Calculated properties

When FeGaRh2O6 (space group R3) is calculated with r2SCAN+U with independent particles and r2SCAN+U's gap, at long wavelengths, the static refractive index in the independent-particle approximation is 2.97.

When Hf3Ti7O20 (space group P2/c) (gap: HSE06, wavelength: 589, thickness: 500) is calculated with r2SCAN with independent particles and HSE06's gap, at long wavelengths, the static refractive index in the independent-particle approximation is 2.29 and the IPA birefringence Δn(0) in the static limit is 0.132.

We ran r2SCAN with independent particles and HSE06's gap, at long wavelengths on hexagonal GaInO3 (gap: HSE06, wavelength: 589, thickness: 500) and found that its static refractive index in the independent-particle approximation is 1.94 and its IPA birefringence Δn(0) in the static limit is 0.022.

When Zn5HgSi6As12 (space group No. 82) (gap: own, wavelength: 800, thickness: 500) is calculated with r2SCAN with independent particles and r2SCANh's gap, at long wavelengths, the static refractive index in the independent-particle approximation is 3.26 and the IPA birefringence Δn(0) in the static limit is 0.009.

We ran r2SCAN with independent particles and PBE0's gap, at long wavelengths on Sr2Br3F13 (space group P-1) (gap: own, wavelength: 589, thickness: 500) and found that its static refractive index in the independent-particle approximation is 1.49 and its IPA birefringence Δn(0) in the static limit is 0.255.

We ran r2SCAN with independent particles and HSE06's gap, at long wavelengths on CsB3Se5 (space group No. 14) (gap: HSE06, wavelength: 589, thickness: 500) and found that its static refractive index in the independent-particle approximation is 2.30 and its IPA birefringence Δn(0) in the static limit is 0.056.

When Ta2SrSi4O14 (space group No. 8) (gap: HSE06, wavelength: 589, thickness: 500) is calculated with r2SCAN with independent particles and HSE06's gap, at long wavelengths, the static refractive index in the independent-particle approximation is 1.71 and the IPA birefringence Δn(0) in the static limit is 0.085.

We ran r2SCAN with independent particles and G0W0's gap, at long wavelengths on Ta2YCaO3N3 (space group No. 146) (gap: G0W0, wavelength: 589, thickness: 500) and found that its static refractive index in the independent-particle approximation is 2.51 and its IPA birefringence Δn(0) in the static limit is 0.222.

When OsFeCa2O6 (space group No. 4) (gap: own, wavelength: 589, thickness: 50) is calculated with r2SCAN+U with independent particles and r2SCAN+U's gap, at long wavelengths, the static refractive index in the independent-particle approximation is 2.68 and the IPA birefringence Δn(0) in the static limit is 0.057.

We ran r2SCAN+U with independent particles and r2SCAN+U's gap, at long wavelengths on TiVO3 (space group R-3) (gap: own, wavelength: 589, thickness: 500) and found that its static refractive index in the independent-particle approximation is 3.07 and its IPA birefringence Δn(0) in the static limit is 0.173.

When Mg3Te2Se2 (space group P21/c) (gap: HSE06, wavelength: 589, thickness: 500) is calculated with r2SCAN with independent particles and HSE06's gap, at long wavelengths, the static refractive index in the independent-particle approximation is 2.40 and the IPA birefringence Δn(0) in the static limit is 0.153.

We ran r2SCAN+rVV10 with independent particles and HSE06's gap, at long wavelengths on Ga2Zn4Te5 (space group No. 141) (gap: HSE06, wavelength: 918, thickness: 500) and found that its static refractive index in the independent-particle approximation is 2.98 and its IPA birefringence Δn(0) in the static limit is 0.087.

When ZnLu2S4 (space group No. 164) (gap: HSE06, wavelength: 589, thickness: 500) is calculated with r2SCAN+rVV10 with independent particles and HSE06's gap, at long wavelengths, the static refractive index in the independent-particle approximation is 2.41 and the IPA birefringence Δn(0) in the static limit is 0.002.

We ran r2SCAN with independent particles and HSE06's gap, at long wavelengths on (As2)(S6)2(As4O6)2 (space group R-3m) (gap: HSE06, wavelength: 589, thickness: 500) and found that its static refractive index in the independent-particle approximation is 2.10 and its IPA birefringence Δn(0) in the static limit is 0.033.

When Chevrel-phase Mo6ThS8 (gap: G0W0, wavelength: 589, thickness: 100) is calculated with r2SCAN with independent particles and G0W0's gap, at long wavelengths, the static refractive index in the independent-particle approximation is 4.03 and the IPA birefringence Δn(0) in the static limit is 0.234.

When Bi8TiF6 (space group P21/m) (gap: HSE06, wavelength: 193, thickness: 500) is calculated with r2SCAN with independent particles and HSE06's gap, at long wavelengths, the static refractive index in the independent-particle approximation is 3.38 and the IPA birefringence Δn(0) in the static limit is 0.807.

We ran r2SCAN with independent particles and HSE06's gap, at long wavelengths on Sn2CdGeSe4 (space group No. 160) (gap: HSE06, wavelength: 589, thickness: 500) and found that its static refractive index in the independent-particle approximation is 3.88 and its IPA birefringence Δn(0) in the static limit is 0.157.

We ran r2SCAN+U with independent particles and r2SCAN+U's gap, at long wavelengths on CuFeO5P (space group No. 62) (gap: own, wavelength: 589, thickness: 30) and found that its static refractive index in the independent-particle approximation is 2.13 and its IPA birefringence Δn(0) in the static limit is 0.074.

When Ta3LaO6 (space group No. 182) (gap: HSE06, wavelength: 589, thickness: 500) is calculated with r2SCAN with independent particles and HSE06's gap, at long wavelengths, the static refractive index in the independent-particle approximation is 2.67 and the IPA birefringence Δn(0) in the static limit is 0.603.

Experimentally, Lu2O3 (Ia-3) has a refractive index of 1.9349 (at 589 nm). We ran r2SCAN with independent particles and HSE06's gap, at long wavelengths on Lu2O3 (space group No. 167) (gap: HSE06, wavelength: 1030, thickness: 500) and found that its static refractive index in the independent-particle approximation is 1.95 and its IPA birefringence Δn(0) in the static limit is 0.045.

We ran r2SCAN with independent particles and HSE06's gap, at long wavelengths on CrTiTaO6 (space group P312) (gap: HSE06, wavelength: 193, thickness: 500) and found that its static refractive index in the independent-particle approximation is 2.35 and its IPA birefringence Δn(0) in the static limit is 0.048.

We ran r2SCAN+U with independent particles and r2SCAN+U's gap, at long wavelengths on ordered SrLaTa0.5Nb0.5VO6 (space group No. 7) (gap: own, wavelength: 589, thickness: 30) and found that its static refractive index in the independent-particle approximation is 2.58 and its IPA birefringence Δn(0) in the static limit is 0.044.

When ordered Zr0.25Ti0.75O2 (space group No. 13) (gap: HSE06, wavelength: 589, thickness: 500) is calculated with r2SCAN with independent particles and HSE06's gap, at long wavelengths, the static refractive index in the independent-particle approximation is 2.31 and the IPA birefringence Δn(0) in the static limit is 0.159.

We ran r2SCAN+U with independent particles and HSE06's gap, at long wavelengths on CoFe3Rh8O16 (space group P-4m2) (gap: HSE06, wavelength: 496, thickness: 200) and found that its static refractive index in the independent-particle approximation is 2.63 and its IPA birefringence Δn(0) in the static limit is 0.056.